Computed values

| Crystal | Space group | System | Functional | Maximum host-atom displacement Δr_max [Å] |
|---|---|---|---|---|
| Co2 N1 Ta4 | #227 | neutral interstitial B atom, 28 atoms per supercell | PBE | 0.098 |
| ordered Hf0.75Zr0.25O2 | #25 | neutral O vacancy (site 6 of 6), 24 atoms per supercell | PBE | 0.099 |